Computed values

crystal, symmetry, case, functional, remark, nuclear quadrupole coupling constant (NQCC) of gallium-69 [MHz], spin-up minus spin-down electron count in the atom's Voronoi cell [electrons]
gallium nitride, -, "vacancy–Si defect pair (V_Ga–Si_Ga), charge 0, spin 1, about C1 symmetry, nucleus: Ga with 4 N at 1.93 to 1.95 Å, 3.89 Å from the atom with the most spin", PBEsol on HSE06 geometries, the ground state is unsure, 7.59, 0.002
β-Ga2O3, C2/m, "N on O's site, charge +2, spin 1/2, on the O site with 3 Ga at a mean 1.91 Å, about C1 symmetry, nucleus: Ga with 5 O at 1.90 to 2.00 Å, 2.98 Å from the atom with the most spin", PBEsol on HSE06 geometries, -, 27.5, 0.009